Computed values

- the reaction Ir(CH2CHCHCH2)(Cp)* → Ir(cyclo[CCHCHCHCH])(CH2CHCHCH2)* + H* on Ir(211) precovered with 7.7 NH per nm², 1.82 nm² cell: harmonic transition-state theory on rev-vdW-DF2 (remark: this method missed its lab check on clean surfaces' barriers; may be too fast, as any rise to the separated fragments isn't counted) log10 k_fwd (s⁻¹) at 200 °C 2.1, log10 k_fwd (s⁻¹) at 300 °C 4.0, log10 k_fwd (s⁻¹) at 400 °C 5.3
- low quartz (SiO2), carbon-aluminum pair (C_Si–Al_Si), overall spin moment 2 μB when the defect charge is +1, 1 μB when it is 0: DD-r²SCAN (remark: such values missed their lab check) full width at half maximum of the emission band at 0 K for electron capture at charge +1 0.79 eV
- perovskite BaTiO3 with 1 Ba replaced by Ca and 1 Ti by Hf in a supercell of 8 formula units, single SQS, relaxed to zero stress: GGA-PBEsol (remark: not checked against measurements) formation energy relative to 0.875 perovskite BaTiO3 + 0.125 perovskite CaHfO3 55.8 meV per formula unit
- monoclinic HfO2 [P21/c], C on O's site next to Ti on Hf's site, charge +1, spin 1/2, on the O site with 3 Hf at a mean 2.08 Å, about C1 symmetry, nucleus: Hf with 7 O at 2.02 to 2.34 Å, 3.12 Å from the atom with the most spin: HSE (remark: hardly checked against measurements for such a metal; this charge is never the stable one; the isotropic part lacks core polarization) ¹⁷⁷Hf Fermi contact hyperfine interaction 17.7 MHz, dipolar ¹⁷⁷Hf hyperfine coupling constant T (A∥ = a_iso + 2T) 2.12 MHz
- C dangling bond back-bonded to three C atoms near the SiO2/diamond(111) interface, 0.9 Å into the diamond from interface 1: HISS (remark: one site in one model; the same calculation in HSE06 failed its lab check on Si and SiC) transition level above valence band of diamond (+1/0) 0.14 eV, transition level above valence band of diamond (0/-1) 3.76 eV
- glassy GeSe2, reaction Se-Se + HBr → Se-Br + H-Se of one molecule with one Se-Se bond, at one 2.35 Å bond picked as typical, with the attacked Se bonded to 1 Se and 1 Ge, and the leaving Se to 1 Se and 1 Ge at an angle of 91° to the bond, at the transition state: r²SCAN+rVV10 (remark: a learned potential made the glass) magnitude of the imaginary frequency with all other glass atoms fixed 8 1/cm, Se(attacked)–Se(leaving) distance 2.37 Å, d(Se–Br) between the attacked atom and the Br from the molecule 3.86 Å, distance between the attacking molecule's bromine and the transferring hydrogen 4.99 Å, distance d(Se–H) between the leaving and transferred atoms 1.49 Å
- NiAl [Pm-3m], Ti randomly substituted for Al, concentration 12% on the aluminum sublattice, 6.1 per 100 sites overall: r²SCAN on PBEsol geometries approximate relative contribution of nickel to the PDOS at EF 81 %, approximate relative contribution of aluminum to the PDOS at EF 6 %, approximate relative contribution of titanium to the PDOS at EF 13 %
- the reaction Rh(acac)(cod)* → Rh(acac)* + cod* on Rh(211) precovered with 7.3 CO per nm², 1.78 nm² cell, acac: acetylacetonate, cod: 1,5-cyclooctadiene: rev-vdW-DF2 (remark: this method missed its lab check on clean surfaces' barriers; the clean surface was searched harder than the layer; DFT didn't follow the whole path; it binds differently on the clean surface) ΔEa,app (covered − clean), with gas-phase reference states 3.70 eV
- corundum (Al2O3), hafnium-carbon pair (Hf_Al–C_O), charge -1, atom: C with 3 Al at 1.85 to 1.94 Å and 1 Hf at 1.97 Å, part of the defect: r²SCAN ΔSCF (remark: such values missed their lab check; less sure, as charge may have moved towards the hole) C 1s core-level shift with respect to C_Al in the +1 charge state -13.04 eV, final-state contribution to the C 1s core-level shift relative to C on the Al site in charge state +1 -0.84 eV
- cyclo[CCHCHCHCH]_ads → cyclo[CCCHCHCH]_ads + H_ads at the Hf/N-terminated HfN(100) surface: RPBE//rev-vdW-DF2 activation energy from the adsorbed reactant 1.70 eV
- wurtzite AlN [P6_3mc], chromium substituting for aluminum, overall spin moment 3 μB when the defect charge is 0, 4 μB when it is -1: DD-r²SCAN (remark: such values missed their lab check) Franck–Condon energy EFC in final charge state 0, from the ground-state geometry of initial charge state -1 0.86 eV, Huang–Rhys factor in charge state 0, starting from the geometry of charge state -1 11, ħω_eff, charge state q = 0, along the 0/-1 configuration coordinate 72 meV, Franck–Condon energy EFC in final charge state -1, from the ground-state geometry of initial charge state 0 0.86 eV, Huang–Rhys factor in charge state -1, starting from the geometry of charge state 0 12, ħω_eff, charge state q = -1, along the 0/-1 configuration coordinate 67 meV
- zircon-type HfSiO4, yttrium-yttrium pair (Y_Hf–Y_Hf), global-minimum configuration found for each charge state: HSE (remark: the pair may not be bound; the supercell may bias an open shell's anisotropy; not checked against measurements) thermodynamic transition level ε(-1/-2) relative to the valence band maximum at a hydrostatic volumetric strain of -1.5% 0.805 eV, thermodynamic transition level ε(-1/-2) relative to the valence band maximum at a hydrostatic volumetric strain of +1.5% 0.793 eV, Fermi level above EV at which the stable charge state changes between -1 and -2, with -2% biaxial strain in the (001) plane 0.793 eV, Fermi level above EV at which the stable charge state changes between -1 and -2, with +2% biaxial strain in the (001) plane 0.819 eV, Fermi level above EV at which the stable charge state changes between -1 and -2, for the lowest-energy defect orientation at -1% strain under uniaxial stress along [100] 0.806 eV, Fermi level above EV at which the stable charge state changes between -1 and -2, for the lowest-energy defect orientation at +1% strain under uniaxial stress along [100] 0.822 eV